First-principles data

film of ErAu<sub>2</sub> on 4H-SiC(0001)
functional: DFT-r2SCAN
interface energy: 1.87 J/m²

film of MoSi<sub>2</sub> on Si(001), with N segregated at the interface
functional: DFT-r2SCAN
interface energy: 1.50 J/m²

film of AuZn on SiGe(110)
functional: DFT-r2SCAN
interface energy: 0.72 J/m²

film of WC on Ge(110)
functional: DFT-r2SCAN
interface energy: 2.57 J/m²

Sb on Ga2AsSb(110)
functional: DFT-r2SCAN
interface energy: 0.58 J/m²

film of ErSi on Si(001), with Zn segregated at the interface
functional: DFT-r2SCAN
interface energy: 1.01 J/m²

film of NbAl<sub>3</sub> on Si(111)
functional: DFT-r2SCAN
interface energy: 1.29 J/m²

film of LaCu<sub>2</sub> on AlGaN<sub>2</sub>(10-10)
functional: DFT-r2SCAN
interface energy: 0.40 J/m²

AuCu on GaN(000-1)
functional: DFT-r2SCAN
interface energy: 1.44 J/m²

TaSi2 on AlGaSb2(110)
functional: DFT-r2SCAN
interface energy: 1.60 J/m²

film of In on diamond(111)
functional: DFT-r2SCAN
interface energy: 3.43 J/m²

Ta2AlC on InAlAs2(110)
functional: DFT-r2SCAN
interface energy: 0.88 J/m²

film of Ti<sub>5</sub>Si<sub>3</sub> on 3C-SiC(001)
functional: DFT-r2SCAN
interface energy: 2.26 J/m²

film of ZrSi on Si(111), with Se segregated at the interface
functional: DFT-r2SCAN
interface energy: 0.65 J/m²

film of YZn<sub>12</sub> on 4H-SiC(000-1)
functional: DFT-r2SCAN
interface energy: 1.89 J/m²

film of LaSi on Si(001), with N segregated at the interface
functional: DFT-r2SCAN
interface energy: 0.32 J/m²